Calculated properties

SevenNet-l3i5 (machine-learned potential) gives the (11-20) surface of AgAl (space group P-6m2) (7.3 Å thick) a surface energy γ of 0.9 J m⁻².
PBE gives the (110) surface of zinc-blende AlP (space group F-43m) (9.7 Å thick) a surface energy γ of 0.9 J m⁻².
LDA gives the (110) surface of Mn (space group Fm-3m) (13.5 Å thick) (remark: doubtful: it includes the strain energy of another functional's geometry) a surface energy γ of 3.5 J m⁻².
LDA predicts that the (11-20) surface of Ga2Al2SbAs3 (space group R3m) (10.4 Å thick) (remark: doubtful: it includes the strain energy of another functional's geometry) has a surface energy γ of 0.8 J m⁻².
PET-OMat-S (machine-learned potential) predicts that the (100) surface of YAg2 (space group I4/mmm) (5.4 Å film) has a surface energy γ of 1.2 J m⁻².
MACE-MPA-0+D3(BJ) (machine-learned potential) gives the (100) surface of Sr2HfZrO6 (space group I4/m) (11.6 Å thick) a surface energy γ of 1.4 J m⁻².
PBE gives the (11-20) surface of CdGeN2 (space group P3m1) (8.2 Å thick) (remark: doubtful: it includes the strain energy of another functional's geometry) a surface energy γ of 0.5 J m⁻².
PBE predicts that the (010) surface of orthorhombic Ni2Si (7.4 Å thick) (remark: doubtful: it includes the strain energy of another functional's geometry) has a surface energy γ of 1.9 J m⁻².
PBE predicts that the (11-20) surface of AlV (space group P-6m2) (4.1 Å thick) (remark: doubtful: it includes the strain energy of another functional's geometry) has a surface energy γ of 1.8 J m⁻².
PBE gives the (001) surface of HAlO2 (space group Pa-3) (9.5 Å thick) (remark: doubtful: it includes the strain energy of another functional's geometry) a surface energy γ of 0.6 J m⁻². In experiments on HAlO2 (boehmite, Cmcm), the mean surface energy is 0.5 J/m².
PW91 gives the (110) surface of ZnTe (19.3 Å thick) (remark: doubtful: it includes the strain energy of another functional's geometry) a surface energy γ of 0.2 J m⁻². Experiment gives it a surface energy of 0.56 J/m² ((110) face, fracture energy, fracture experiments).
PBEsol predicts that the (10-10) surface of InGaS3 (space group R32) (3.7 Å thick) has a surface energy γ of 0.1 J m⁻².
PBEsol+D3 gives the (010) surface of MgGeAs2 (space group Pna21) (4.2 Å thick) (remark: doubtful: it includes the strain energy of another functional's geometry) a surface energy γ of 0.7 J m⁻².
PBE+D3 predicts that the (10-10) surface of wurtzite CdTe (space group P63mc) (4.0 Å film) (remark: doubtful: it includes the strain energy of another functional's geometry) has a surface energy γ of 0.4 J m⁻².
MACE-MPA-0 (machine-learned potential) predicts that the (10-10) surface of wurtzite H4NF (7.5 Å thick) has a surface energy γ of 0.3 J m⁻².
PET-MAD-S 1.6 (machine-learned potential) gives the (100) surface of Sn2SSe (space group Pmn21) (6.2 Å thick) a surface energy γ of 0.5 J m⁻².